| Formula | System | Functional | Remark | E_b(solute–V_Nb), neighbouring pair, positive for attraction [eV] | E_m (hop into adjacent Nb vacancy) [eV] |
|---|---|---|---|---|---|
| Na atom occupying an Nb site in amorphous Ni60Nb40 | mean over sites | PBEsol on r2SCAN geometries | not checked against measurements; a learned potential made the glass; only 1 site gave a value; sites were chosen for an easy hop of the host's atom | -0.07 | 0.24 |